We ran WC on Hf₂PdAu (space group Fm3̄m, No. 225) and found that its formation energy is -0.54 eV per atom.
We ran DFT-PBEsol on Y₂Si₃Ge (space group C222₁, No. 20) and found that its density of states within about 0.4 eV of the Fermi level is 0.384 states/eV per atom, its shear modulus (Hill average) is 31.85 GPa, its Young's modulus (Hill average) is 85.24 GPa, its highest zone-centre vibration of the computed cell is 437.1 cm⁻¹, its energy of mixing from YSi2 and YGe2 in the I41/amd structure is 15.34 meV/atom and its Poisson's ratio (Hill average) is 0.338.
We ran PET-OMat-S (machine-learned potential) on Sc2Ti2SiGe (space group Imma) and found that its volume is 18.4 Å³ per atom.
We ran DFT (LDA) on ZrTaTi₂ (space group Fm3̄m, No. 225) and found that its density of states within about 0.2 eV of the Fermi level is 1.839 states/eV per atom and its mean Fermi velocity is 3.550 10⁵ m/s.
When SrAuSn (space group P4/nmm, No. 129) is calculated with DFT-PBEsol, the elastic constant C33 is 74.35 GPa, the elastic constant C44 is 14.50 GPa, the Drude plasma energy (mean over directions) is 3.956 eV, the Drude plasma energy (in the basal plane) is 4.638 eV, the Drude plasma energy (along c) is 1.979 eV and the resistivity times mean free path, ρλ (mean over directions) is 17.78 10⁻¹⁶ Ω m².
When Y3ZnIn2 (space group P4/mmm) is calculated with DFT-PBEsol, the volume is 24.2 Å³ per atom.
When Ca₂CuO₂Br (space group R3̄m, No. 166) (in the Ca₂CuO₂Cl lattice) is calculated with DFT-HSE06, the computed smallest direct gap is 4.260 eV.
We ran DFT-HSE06 on Ni3PdTl8 (space group Pm-3m) (remark: without LO-TO splitting) and found that its highest zone-center phonon is 140 cm⁻¹.
We ran PBEsol0 on TaRhPb (space group F4̄3m, No. 216) and found that its computed band gap is 2.30 eV.
When CsYBiH (space group P3m1, No. 156) is calculated with DFT-PBEsol, the static dielectric constant is 9.6.
When SrMg₂P₂ (space group P3̄m1, No. 164) is calculated with AM05, the computed band gap is 1.38 eV.
When K₄Au₄Se₂TeS (space group Imm2, No. 44) is calculated with DFT-PBEsol (remark: without LO-TO splitting), the highest zone-center phonon is 331 cm⁻¹.